Computed values

LiCuIn2Te2Se2 (Fmm2) by HSE06 -> average distance from Se to its 4 nearest neighbors 2.577 Å
Hg3Zn3Se2S2Te2 (Cm) by r²SCAN -> average distance from Se to its 4 nearest neighbors 2.614 Å, average distance from S to its 4 nearest neighbors 2.498 Å
Cd7S4TeSe2 (Cm) by HSE06 -> average distance from Se to its 4 nearest neighbors 2.654 Å, average distance from Te to its 4 nearest neighbors 2.798 Å
MgBe2ZnSe2S2 (P2) by r²SCAN -> average distance from Se to its 4 nearest neighbors 2.362 Å, average distance from S to its 4 nearest neighbors 2.278 Å